When V2WSi6 (C222) is calculated with PET-OMat-S (machine-learned potential), the shear modulus (Hill average) is 137.9 GPa, the Young's modulus (Hill average) is 332.3 GPa, the Poisson's ratio (Hill average) is 0.205, the longitudinal speed of sound in a polycrystal is 7.619 km/s, the transverse speed of sound in a polycrystal is 4.642 km/s and the elastic Debye temperature is 647.6 K.

When Mg3BeSe2Te2 (R3m) is calculated with DFT (r2SCAN), the hole mass (harmonic mean over directions) is 0.517 m_e.

We ran HISS+SOC on Hg4SSe2Te (R3m) and found that its computed band gap is 0.00 eV.

When Fe2Co3Ni (P4mm) is calculated with DFT (PBEsol), the transverse speed of sound in a polycrystal is 3.023 km/s and the elastic Debye temperature is 459.1 K.

We ran DFT-LDA on HfTi2Zn (P4/mmm) and found that its computed band gap is 0.00 eV.

When Ti4AgZn (P4/mmm) is calculated with HSE03, the density of states within about 0.4 eV of the Fermi level is 0.533 states/eV per atom.

We ran DFT (r2SCAN) on V2CuS4 (Imm2) and found that its lowest optical phonon at the zone centre (negative if imaginary) is 73.98 cm⁻¹.

When Ga2AlP2N (Cm) is calculated with DFT-LDA, the formation energy is -0.50 eV/atom.

When TiCrN (P4/nmm) is calculated with hybrid DFT (HSE06), the density of states within about 0.4 eV of the Fermi level is 0.355 states/eV per atom.

When Sn3H12GaN (R3m) is calculated with PET-MAD-S 1.6+D3(BJ) (machine-learned potential) (remark: without LO-TO splitting), the highest zone-center phonon is 2066 cm-1.

We ran PET-OMat-S (machine-learned potential) on Sc4Bi2AsTe (Cmmm) and found that its formation energy is -0.94 eV/atom.

When Nb2Se3Te (P-6m2) is calculated with rMS-RPBEl, the density of states within about 0.4 eV of the Fermi level is 0.783 states/eV per atom.

We ran DFT (r2SCAN) on Cu2SnTe3 (Imm2) (+0.8% (001) biaxial strain) (remark: without LO-TO splitting) and found that its highest zone-center phonon is 182 cm-1.

When ZB gallium monoarsenide (uniaxial [111] strain of +1.2%) is calculated with GFN1-xTB (tight binding), the energy relative to the unstrained cell is 0.959 meV/atom and the uniaxial stress, positive in tension is 1.071 GPa.

We ran WC on tungstia (WO3) (P-421m) (+0.75% (001) biaxial strain) and found that its energy relative to the unstrained cell is 1.011 meV/atom and its mean in-plane stress, positive in tension is 1.317 GPa.

When CoNiFe (Imm2) is calculated with DFT (r2SCAN) (remark: without LO-TO splitting), the highest zone-center phonon is 273 cm-1.